formula	space group	method	cell volume per atom [A^3/atom]
Al4PAs3	Amm2, no. 38	GFN1-xTB (tight binding)	22
YCd4SbO4	P4/mmm, no. 123	DFT (PBE)	18